Calculated properties

wurtzite AlN (P63mc), Ge on Al's site next to Ge on Al's site, charge +1, spin 1/2, about Cs symmetry, nucleus: Al with 4 N at 1.87 to 1.89 Å, 3.17 Å from the atom with the most spin, mean of 2 alike
functional: DD-PBE0 on HSE06 geometries
remark: this charge is never the stable one; the isotropic part lacks core polarization
a_iso(²⁷Al): -8.96 MHz
²⁷Al anisotropic hyperfine constant b (A∥ = a + 2b): -0.36 MHz

orthorhombic Hf0.5Zr0.5O2(100)/amorphous SiO2 stack, Si atom (bonded to 4 O at 1.60 to 1.63 Å; 2.9 Å from the defect's centre; 4.3 Å into the amorphous SiO2 from the interface) at an O vacancy (charge +2; 1.9 Å into the amorphous SiO2 from the interface) in a stack
functional: HSE06
remark: one small model of the interface; the alloy is an ordered stand-in; includes a wider rearrangement of the stack; atoms move off their sites; the defect has rebonded away from its first site
ground-state IAO charge of Si: 1.82 e

hydroxylated monoclinic HfO2(-111), with 2.3 terminal OH and 2.3 bridging OH per nm², F atom (bonded to C, and to Hf of the surface) of intact adsorbed CH2F2, coverage 0.76 per nm²
functional: r2SCAN ΔSCF on r2SCAN+rVV10 geometries
remark: not checked against measurements
ΔBE(F 1s) vs. F bonded to C in CH2F2(g): -0.72 eV
initial-state term of ΔEB(F 1s) relative to F attached to C in CH2F2 gas: 1.17 eV
final-state component ΔE_final of the F 1s shift from F bonded to C in CH2F2 gas: -1.89 eV

Si(100)-(2×1), with one H on each dimer atom, reaction Si-H* + Ta(OEt)5 → Si-Ta(OEt)4* + EtOH (ligand exchange on a hydrogen-ended surface), 1.18 nm² cell
functional: HSE06-D3(BJ)//r2SCAN+rVV10 with a ωB97M-V cluster correction
remark: not checked against measurements; crowded by its periodic images
forward barrier from the adsorbed state: 1.22 eV
transition state energy ETS referenced to the non-interacting reactants: 0.27 eV
activation barrier for the reverse reaction, starting from the adsorbed products: 0.58 eV